Simulation summary

Q: What does RPBE//rev-vdW-DF2 give for the surface reaction SiHF2* → SiF2* + H* on the Si-terminated PtSi(011) surface (axes b < a < c)?
A: The activation energy from the adsorbed reactant is 0.67 eV.

Task: estimate the r²SCAN result for F bound to the N vacancy in TaN (space group P-6m2) (remark: not checked against measurements).
Answer: log₁₀(N_vac/N_host) for a trapped F fraction of 0.5 at T = 100 °C -45.8, log₁₀(N_vac/N_host) for a trapped F fraction of 0.5 at T = 400 °C -25.8 and log₁₀(N_vac/N_host) for a trapped F fraction of 0.5 at T = 800 °C -16.6

Task: estimate the r2SCAN molecular dynamics result for a recoiling N atom in Si3N4 (β-Si3N4 structure, on a threefold axis, bonded to 3 Si, 182-atom cell at 0 K, kicked along [-0.17 -0.01 0.19 -1], 70° from pointing at a bonded neighbour, on a line that passes 1.2 Å from the N atom 3.8 Å ahead) (remark: not checked against measurements).
Answer: total formation energy of the relaxed defects left by a recoil of 15.7 eV 8.39 eV and total formation energy of the relaxed defects left by a recoil of 17.2 eV 8.50 eV

Q: What does r2SCAN on r2SCAN+rVV10 geometries give for a Cl atom (in Cl2Si; bonded to Si, and to W of the surface) of reacted Si2Cl6 (split into ClSi (on W), Cl2Si (on W) and 3 × Cl (on W)) on bare W(110) surface (coverage 0.88 per nm²) (remark: other products may be lower)?
A: The Bader atomic charge q(Cl) in the electronic ground state is -0.69 e, the Bader charge of Cl with the core hole (hole charge included) is -0.09 e and the number of electrons gained by the adsorbate on core-hole formation from Bader analysis, which overestimates the charge transfer is 0.80.